Computed values

gaseous Mo(acac)3⁻, triplet, anion of: tris(acetylacetonato)molybdenum; ωB97X-D3(BJ); zero-point vibrational energy 9.200 eV
gaseous YCl3(NMe3)⁻, doublet, anion of: trichloro(trimethylamine)yttrium; ωB97X-D3(BJ); zero-point vibrational energy 3.445 eV
gaseous TaCl2(OH)⁻, doublet, rearranged, anion of: dichloro(hydroxo)tantalum; ωB97X-D3(BJ); zero-point vibrational energy 0.366 eV; minimum harmonic frequency ω_min 70 cm^-1; highest ν_harm 3479 cm^-1
gaseous Nb(tBu)Cl4⁺, doublet, in loosely held pieces, cation of: (tert-butyl)tetrachloroniobium; ωB97X-D3(BJ); zero-point vibrational energy 3.368 eV
gaseous Ni(vtms)(CO)3⁻, doublet, rearranged, anion of: tricarbonyl(vinyltrimethylsilane)nickel; ωB97X-D3(BJ); zero-point vibrational energy 4.807 eV
gaseous Hf(vinyl)(NMe2)3⁺, doublet, cation of: tris(dimethylamido)(vinyl)hafnium; ωB97X-D3(BJ); zero-point vibrational energy 7.806 eV
gaseous SeMe(tBu)⁻, doublet, in loosely held pieces, anion of: (tert-butyl)(methyl)selenium; ωB97X-D3(BJ) (remark: the ion is at best metastable); zero-point vibrational energy 4.208 eV
gaseous MnCp(C2H4)(CO)2⁺, doublet, cation of: dicarbonyl(cyclopentadienyl)(ethylene)manganese; ωB97X-D3(BJ); zero-point vibrational energy 4.315 eV
gaseous Se(NEt2)(OH)⁺, doublet, cation of: (diethylamido)(hydroxo)selenium; ωB97X-D3(BJ) (remark: the ion is at best metastable); zero-point vibrational energy 4.202 eV
gaseous WOCl4(py), name: tetrachlorooxo(pyridine)tungsten; ωB97X-D3(BJ); zero-point vibrational energy 2.756 eV
gaseous Y(OH)(OEt)2⁻, doublet, anion of: diethoxo(hydroxo)yttrium; ωB97X-D3(BJ); zero-point vibrational energy 4.086 eV
gaseous Mo(CO)5(PMe3)⁻, doublet, in loosely held pieces, anion of: pentacarbonyl(trimethylphosphine)molybdenum; ωB97X-D3(BJ); zero-point vibrational energy 4.198 eV
gaseous La(SiMe3)Cl2⁺, doublet, cation of: dichloro(trimethylsilyl)lanthanum; ωB97X-D3(BJ); zero-point vibrational energy 3.087 eV
gaseous Cu(acac)(thf)⁺, doublet, cation of: (acetylacetonato)(tetrahydrofuran)copper; ωB97X-D3(BJ); zero-point vibrational energy 6.371 eV
gaseous TiCl3(Me-amd), name: trichloro(N,N'-dimethylacetamidinato)titanium; ωB97X-D3(BJ); zero-point vibrational energy 3.730 eV
gaseous W(C2Me2)(CO)5⁺, doublet, cation of: (2-butyne)pentacarbonyltungsten; ωB97X-D3(BJ); zero-point vibrational energy 3.482 eV
gaseous Ti(MeCp)H3⁻, doublet, anion of: trihydrido(methylcyclopentadienyl)titanium; ωB97X-D3(BJ); zero-point vibrational energy 3.463 eV
gaseous ScCp2(SH)⁺, doublet, cation of: bis(cyclopentadienyl)(sulfanyl)scandium; ωB97X-D3(BJ); zero-point vibrational energy 4.872 eV